compound	system	theory	remark	maximum depth d_max of Cl below the topmost host atom (negative above it) [Å]	max. target-atom recoil energy [eV]
reconstructed clean β-Si3N4(0001)	one impact of a neutral 5 eV Cl atom, perpendicular impact, aimed 1.78 Å laterally from a N atom lying 0.8 Å beneath the top and 0.46 Å from a Si atom 1.9 Å beneath the top, 0 K slab	PBEsol molecular dynamics	not checked against measurements; one trajectory, not a mean	0.25	0.89